rev-vdW-DF2 run on Ir(CH₂CHCH₂)₃* → Ir(CH₂CHCH₂)₂(CH₂CCH₂)* + H* on Ir(111) precovered with 5.6 CO/nm², periodic surface cell of 1.61 square nanometres (remark: this method missed its lab check on clean surfaces' barriers; the barrier may be too low, as DFT didn't follow the whole path) finished: ETS − EIS, with the adsorbed reactant as initial state = 0.63 eV
rev-vdW-DF2 run on reaction Rh(EtCp)(chd)* → Rh(chd)* + (EtCp)* on Rh(211) precovered with 7.9 NH per nm², 1.78 nm² cell, chd: 1,3-cyclohexadiene (remark: this method missed its lab check on clean surfaces' barriers; only an estimate, as no saddle converged) finished: ETS − EIS, with the adsorbed reactant as initial state = 1.54 eV, apparent activation energy relative to the gas-phase reactant = 0.51 eV
rev-vdW-DF2 run on reaction chd* → cyclo[CH2CHCHCHCHCH]* + H* on Ru(0001) precovered with 2.9 tmm per nm², 1.02 nm² cell, chd: 1,3-cyclohexadiene, tmm: trimethylenemethane (remark: this method missed its lab check on clean surfaces' barriers) finished: ETS − EIS, with the adsorbed reactant as initial state = 0.82 eV, apparent activation energy relative to the gas-phase reactant = 0.42 eV